Calculated properties

ordered BaSn₀.₅Ge₀.₅ (Amm2, orthorhombic), +0.75% biaxial strain in the (001) plane by optB88-vdW → average volume per atom 38.2 Å³/atom
scheelite WCaO₄, at 6 GPa by WC → computed minimum direct band gap 4.229 eV